formula & system & theory & remark & core-level Si 2p binding-energy shift (relative to the mean line inside the Si without the defect) [eV] \\
\hline
SiO2 on Si(001) under 1.5% biaxial tensile strain & Si atom (bonded to 3 Si at 2.41 to 2.52 Å; 1.8 Å from the defect's centre; 8.4 Å into the Si from the interface) at a Si vacancy (charge -1; spin moment 1 μB; 7.6 Å into the Si from the interface) in a stack & PBEsol ΔSCF on HSE06 geometries & atoms' shifts narrowly missed their lab check; one small model of the interface; the mean of any spin-split line; the frozen core made Si's shifts 12% too large in test molecules & 0.07 \\